DFT results

DFT-PBEsol run on Ag2HgCl2Br2 (C2), +3.38% shear strain between [001] and [010] (remark: doubtful) finished: average electronic part of the relative permittivity = 4.529, n_avg (long-wavelength limit, mean over directions) = 2.128
DFT-r2SCAN run on KRb₂InCl₆ (R-3), in the Cs₂KInCl₆ lattice finished: lowest optical phonon frequency at Γ (imaginary shown as negative) = 30.88 cm-1, average electronic part of the relative permittivity = 2.449, n_avg (long-wavelength limit, mean over directions) = 1.565, double refraction (ne − no) = 0.011